{"compound": "amorphous oxide with a metal composition of In:Ga:Zn = 1:2:1", "system": "Ga atom (bonded to 4 O; 3.82 Å from the defect) at an O vacancy (charge +2; the missing O was bonded to 2 In and 1 Ga; nearest metals Ga at 2.4 Å, In at 2.4 Å, In at 2.4 Å, Zn at 3.0 Å and In at 3.6 Å)", "method": "r2SCAN", "remark": "not checked against measurements; a learned potential made the glass; without the cell's charged background, about 0.2 eV higher per unit of positive charge; with the core hole its sign may differ", "initial-state Ga 1s binding-energy shift (relative to its element's mean in the defect-free film) [eV]": 0.25, "initial-state Ga 1s binding-energy shift (relative to the same atom without the defect) [eV]": 0.19}
{"compound": "alpha-Al2O3", "space_group": "No. 167", "system": "substitutional Ga impurity at the Al site complexed with the O vacancy, charge -1, spin 1/2, about C1 symmetry, nucleus: Ga with 3 O at 1.99 to 2.21 Å, part of the defect and with the most spin", "method": "HSE06", "remark": "the isotropic part lacks core polarization", "principal ⁶⁹Ga hyperfine value (smallest in size) [MHz]": 496, "principal ⁶⁹Ga hyperfine value (middle in size) [MHz]": 517, "principal ⁶⁹Ga hyperfine value (largest in size) [MHz]": 848}
{"compound": "F-covered bixbyite In2O3(111) with 3.4 F atoms per nm²", "system": "reaction In(OiPr)* + 2 F* → In vacancy + InF2(OiPr)(g) at a top In atom (originally bonded to 3 O and 3 F), lateral cell area of 1.78 nm²", "method": "rev-vdW-DF2//r2SCAN+rVV10", "remark": "not checked against measurements", "desorption energy of the etch product [eV]": 5.86}
{"compound": "O vacancy in the interfacial region between HfO2 and the Ga-terminated GaAs(001) substrate", "system": "0.4 Å into the amorphous HfO2 from interface 2, the lower cation-terminated (001) face of GaAs against HfO2, at a site bonded to 2 Ga + 1 Hf, Fermi level at the VBM of GaAs, against O2 molecules", "method": "HSE06", "remark": "one site in one model; a lower structure may be missing; not checked against measurements", "formation energy (charge +2) [eV]": 3.82}
{"compound": "short-circuited TiN(111)/Al0.67Sc0.33N(0001)/TiN(111) capacitor with a wurtzite film and Ti-terminated electrodes", "system": "8 cation planes thick, ordered alloy with zigzag chains of the rarer cation, rock-salt TiN strained to fit the film, single domain, with Al in place of the metal of the electrode's first plane at its top interface, polarized away from the top interface", "method": "PBEsol with a finer k-mesh on r2SCAN+rVV10 geometries", "remark": "the same calculation in HSE06 missed its lab check; the electrode is strained by up to 5.6%; an interface reacted", "electron barrier (interface that the polarization points away from) [eV]": 0.37, "electron barrier (interface that the polarization points toward) [eV]": 1.45, "hole barrier (interface that the polarization points away from) [eV]": 2.44, "hole barrier (interface that the polarization points toward) [eV]": 1.36}
{"compound": "the reactant complex of the gas-phase insertion SiCl(CH3)3 + GeH2 → CH3Si(CH3)2GeH2Cl", "system": "singlet", "method": "ωB97X-D3(BJ)", "entropy at 298 K and 1 bar relative to the separated reactants [J/(mol K)]": -130.7, "total Hirshfeld charge on the first reactant's atoms [e]": 0.19}
{"compound": "tetragonal O3SrTi", "system": "substitutional Pd impurity at the Ti site, charge -1, spin 1/2, about C1 symmetry, nucleus: Pd with 6 O at 1.99 to 2.13 Å, part of the defect and with the most spin", "method": "PBEsol on HSE06 geometries", "remark": "transition-metal guests' couplings missed their lab check; some of the distortion may be the host's own; the orbital term is left out, and may be large", "axial ¹⁰⁵Pd hyperfine coupling b (A∥ = a + 2b) [MHz]": -34.5}
{"compound": "Al(N(CH3)2)3I* → Al(N(CH3)2)3* + I* on the Al/Cu-terminated η2-CuAl(001) surface (axis setting b < c < a)", "method": "rev-vdW-DF2", "remark": "this method missed its lab check", "activation barrier from the adsorbed reactant [eV]": 0.89}
{"compound": "insertion reaction Si(CH3)4 + SiHCl → CH3SiHClSi(CH3)2CH3 in the gas phase", "method": "PW6B95-D3(BJ)//ωB97X-D3(BJ)", "remark": "the same calculation in ωB97M-V missed its lab check on activation energies", "activation enthalpy at 298 K (from separated reactants, singlet path) [kJ/mol]": 55.4}
{"compound": "Zr at the coincidence interface of Mo(110) with N-terminated TiN(111)", "system": "one solute atom per 0.98 nm², matched at 14:13 surface cells, rotated by 0.8°, TiN strained by 0.2% and -2.7%", "method": "r2SCAN", "remark": "not checked against measurements; an idealized interface, with no sites tried inside the TiN", "segregation energy from a substitutional site in bulk Mo (negative if bound) (most stable site) [eV]": -1.60}
{"compound": "the reactant complex of the gas-phase oxygen transfer Mo(CH2CHCHCH2)2 + N2O → MoO(CH2CHCHCH2)2 + N2", "system": "triplet", "method": "r2SCAN-D4//ωB97X-D3(BJ)", "remark": "not checked against measurements", "enthalpy at 298 K relative to the separated reactants [kJ/mol]": -32.2}
{"compound": "wet-etch cleavage of the Si–O linkage of the Si cluster SiH(SiH3)2–OH by water in aqueous medium", "system": "associative reaction in pure water with 3 more waters included explicitly", "method": "ωB97M-V/SMD//B3LYP-D4", "remark": "this method missed its lab check", "Gibbs energy barrier at 25 °C (largest rise from the reactants or any minimum reached first) [kJ/mol]": 95.8, "log10 of the Eyring rate per bond in s⁻¹ (25 °C, in pure water)": -4.0}
{"compound": "wurtzite AlN", "space_group": "No. 186", "system": "substitutional S impurity at the N site complexed with a substitutional S impurity at the N site, charge -1, spin 1/2, about Cs symmetry, nucleus: S with 4 Al at 2.21 to 2.37 Å, part of the defect, 3.35 Å from the atom with the most spin", "method": "HSE06", "quadrupole coupling eQVzz/h of ³³S [MHz]": 3.07, "field-gradient asymmetry η": 0.05, "net spin on the atom (in its Voronoi cell) [electrons]": 0.000}
{"compound": "hexagonal La2O3", "system": "substitutional Si impurity at the La site complexed with the La vacancy, charge -1, spin 1/2, about C1 symmetry, nucleus: La with 7 O at 2.36 to 2.88 Å, 4.56 Å from the atom with the most spin", "method": "HSE06", "remark": "this charge is never the stable one; the isotropic part lacks core polarization", "principal ¹³⁹La hyperfine value (smallest in size) [MHz]": 18.3, "principal ¹³⁹La hyperfine value (middle in size) [MHz]": 18.6, "principal ¹³⁹La hyperfine value (largest in size) [MHz]": 34.7}
{"compound": "W", "space_group": "No. 229", "system": "W-site Ar at an edge dislocation with b ∥ ⟨100⟩, ⟨100⟩(011) slip system, dislocation line along ⟨011⟩, one defect every 8.9 Å along the dislocation", "method": "PBEsol", "remark": "the same calculation in r2SCAN missed its lab check", "binding energy to the dislocation (positive if they attract) [eV]": 3.78}
{"compound": "(101)-oriented alpha-cristobalite SiO2 with a silanol number of 4.9 OH/nm2 (all single silanols)", "system": "reaction O-BCl(OH)* + H2O → O-B(OH)2* + HCl (co-reactant's ligand exchange; following O-H* + BCl3 → O-BCl2* + HCl and then O-BCl2* + H2O → O-BCl(OH)* + HCl; the grafted B is bonded to one O of the surface), periodic cell with a 1.63 nm² cross section", "method": "HSE06-D3(BJ)//r2SCAN+rVV10 with a ωB97M-V cluster correction", "remark": "not checked against measurements", "adsorption energy before reaction (negative if bound) [eV]": -0.74, "reaction energy (from the separated reactants to the separated products) [eV]": -0.41, "reaction energy (from the separated reactants to the adsorbed products, before desorption) [eV]": -0.76, "desorption energy of the gaseous product [eV]": 0.35}
{"compound": "out-diffusion of nitrogen at the (100) face of molybdenum", "system": "1.3 N atoms/nm², from the most stable subsurface site within 2.15 Å of the surface to the most stable surface site", "method": "BEEF-vdW on rescaled rev-vdW-DF2 geometries", "remark": "the same calculation in rev-vdW-DF2 missed its lab check; run without spin, though it may be magnetic", "overall barrier (without zero-point energy) [eV]": 1.76}
{"compound": "the aqueous oxidation of the Si-C bond of Si(OH)F2-CH3 (a cluster model of a low-k organosilicate) by H2O2", "system": "3 further explicit waters, etchant at 1 mol/L, multistep oxidation", "method": "ωB97M-V/SMD//B3LYP-D4", "remark": "this method missed its lab check; in ωB97M-V/SMD it lies below a neighboring minimum, so is no barrier from that side", "Gibbs energy of the first transition state relative to the separated reactants (Si-O forms and H transfer, 25 °C) [kJ/mol]": 52.0}
{"compound": "H/Si(110) (H-capped everywhere but the reacting site)", "system": "loss peak (mostly the Si-H stretch of SiH bonded to three Si) in the infrared difference spectrum (after less before, reacting groups only, field normal to the surface, 20 cm-1 line width) of the step Ge2H6(g) → GeH3* + GeH3* (at two bonded surface atoms (bare Ge and bare Ge)), lateral cell size 1.3 nm²", "method": "r2SCAN+rVV10", "remark": "not checked against measurements; the product may have lower forms", "infrared intensity lost (per cell, as that of one line of the same height) [km/mol]": 18}
{"compound": "gaseous C2F5I", "system": "name: pentafluoroiodoethane", "method": "G0W0@ωB97X-D3(BJ)//ωB97X-D3(BJ)", "remark": "not checked against measurements", "binding energy of occupied level 16 (counted from the highest, with levels of like energy grouped) [eV]": 40.4}
{"compound": "beta-Ga2O3", "space_group": "C2/m", "system": "Hf on Ga's site next to a vacancy of Ga, on the Ga site with 4 O neighbours at a mean 1.84 Å and the Ga site with 4 O neighbours at a mean 1.84 Å, net spin 2 μB at charge 0 and 1 μB at charge -1", "method": "HISS", "remark": "it has rearranged away from the named sites; one charge is never the lowest (negative U); such barriers missed their lab check, and real ones can be far lower", "Marcus capture barrier (electron capture at charge 0) [eV]": 0.32}
{"compound": "CuLaP2Se6 monolayer, CuInP2S6 structure type", "system": "relaxed from a polar start, dipole up", "method": "r2SCAN", "remark": "not checked against measurements; another form is lower than the polar one", "computed band gap [eV]": 1.80}
{"compound": "a-GaZnO (Ga:Zn = 2:1)", "system": "Ga atom (bonded to 4 O at 1.82 to 1.91 Å), no defects, quench #5", "method": "LAK on r2SCAN geometries", "remark": "such values missed their lab check; a learned potential made the glass", "quadrupole coupling C_Q of ⁷¹Ga [MHz]": 21.7}
{"compound": "polar orthorhombic HfO2 (space group Pca2_1) with 9.38% of the cations replaced by Sc and 9.38% by V", "system": "stress-free, one Hf26Sc3V3O64 SQS, monodomain, 1 = long axis, 3 = polarization direction with fluorite as the nonpolar reference", "method": "LDA", "remark": "not checked against measurements", "elastic constant C44 [GPa]": 82, "elastic constant C55 [GPa]": 41, "elastic constant C66 [GPa]": 107}
{"compound": "amorphous oxide with a metal composition of In:Ga:Zn = 2:1:1", "system": "O atom (neighbours Ga at 1.82 Å (which has 4 O), Zn at 2.08 Å (4 O), Zn at 2.09 Å (4 O), In at 2.26 Å (4 O); 2.1 Å from the defect) at an O vacancy (charge 0; the missing O was bonded to 1 In and 2 Ga; nearest metals In at 1.6 Å, Ga at 1.7 Å, Ga at 2.2 Å, Zn at 3.4 Å and Zn at 3.5 Å), spectrum broadened by 1 eV, photon energies calibrated using the experimental ZnO peak", "method": "LAK with a full core hole on r2SCAN geometries", "remark": "such values missed their lab check; a learned potential made the glass", "onset of the O K-edge absorption (where the cross-section reaches 0.25 Mb) [eV]": 531.81, "centroid of the O K-edge absorption (over 528 to 548 eV) [eV]": 538.82, "peak energy of the O K-edge absorption (1st of 4 peaks) [eV]": 533.7, "peak energy of the O K-edge absorption (2nd of 4 peaks) [eV]": 538.1, "peak energy of the O K-edge absorption (3rd of 4 peaks) [eV]": 542.8, "peak energy of the O K-edge absorption (4th of 4 peaks) [eV]": 546.5}
{"compound": "OH on an initially clean (100) surface of TiC", "system": "adsorbed as the whole molecule, 0.82 per square nanometre", "method": "r2SCAN+rVV10", "remark": "at best metastable, as a reacted form is lower in r2SCAN+rVV10", "shortest bond from adsorbate O to surface Ti [Å]": 1.85, "largest change in O-H bond length on adsorption [Å]": -0.014}
{"compound": "Sn-doped InAs (F-43m, 5.6×10²⁰ cm⁻³, 3.12% of As sites substituted)", "system": "periodically repeated neutral impurity, at the pure host's r2SCAN+rVV10 lattice constants, SOC not included", "method": "LAK on r2SCAN geometries", "remark": "not checked against measurements", "number of free holes per dopant": 1}
{"compound": "Si2Ta", "space_group": "No. 180", "system": "freestanding (10-11) thin film (t = 1.13 nm), 29 atomic layers, symmetric Si termination, as-cut d12 = 0.67 Å to the subsurface Si layer, T = 300 K, I ∥ [1-210]", "method": "r2SCAN", "remark": "not checked against measurements", "ballistic conductance per width [G₀/nm]": 3.75, "ballistic conductance per cross-sectional area [×10¹⁵ S/m²]": 0.258, "ratio to the bulk's ballistic conductance per area": 0.691, "ratio to the bulk's conductivity (at the same constant relaxation time)": 0.345}
{"compound": "bare GaAs(110) surface", "system": "reaction N2H4 → NHNH2* + H* (dissociative adsorption), 1.35 nm² slab cell", "method": "transition-state theory on HSE06-D3(BJ)//r2SCAN+rVV10", "remark": "r2SCAN+rVV10 missed its lab check on barriers", "log10 of the rate of crossing the barrier in s⁻¹ (from the gas at 1 Torr, per free site, 400 °C)": -2.3, "log10 of the rate constant of crossing the barrier in s⁻¹ (from the adsorbed state, 100 °C)": -11.7, "log10 of the rate constant of crossing the barrier in s⁻¹ (from the adsorbed state, 200 °C)": -6.7, "log10 of the rate constant of crossing the barrier in s⁻¹ (from the adsorbed state, 300 °C)": -3.5, "log10 of the rate constant of crossing the barrier in s⁻¹ (from the adsorbed state, 400 °C)": -1.2}
{"compound": "zinc-blende SiGe", "space_group": "F-43m", "system": "interstitial vanadium (V, which isn't a vacancy), an ordered alloy, charge +2, spin 3/2, about Td symmetry, nucleus: Si with 4 Ge at 2.40 Å, 6.07 Å from the atom with the most spin, mean of 12 alike", "method": "DD-PBE0 on HSE06 geometries", "net spin on the atom (in its Voronoi cell) [electrons]": 0.005}
{"compound": "oxygen interstitial (O_i) in a-In-Ga-Zn-O with In:Ga:Zn = 3:1:2", "system": "site average", "method": "DD-PBE0 + transition-state theory with r2SCAN prefactors", "remark": "a learned potential made the glass; not checked against measurements; it may sooner change its charge at some sites; a lower hop is often missed; leaves out hops that are too fast for the theory, which lowers the mean", "log10 of the lowest-barrier hop's rate per second (charge -2, the spare oxide ion moves on, at 100 °C)": 3.3, "log10 of the lowest-barrier hop's rate per second (charge -2, the spare oxide ion moves on, at 250 °C)": 6.1, "log10 of the lowest-barrier hop's rate per second (charge -2, the spare oxide ion moves on, at 400 °C)": 7.6}
{"compound": "Si–Si scission by aqueous HF/H3O⁺ in SiH(SiH3)(OH)-SiH3 (Si cluster model)", "system": "3 additional explicit water molecules, 1 M preassociated etchant, alternative associative pathway, not the lowest path found", "method": "ωB97M-V/SMD//B3LYP-D4", "remark": "this method missed its lab check", "Gibbs energy barrier at 25 °C (largest rise from the reactants or any minimum reached first) [kJ/mol]": 111.7}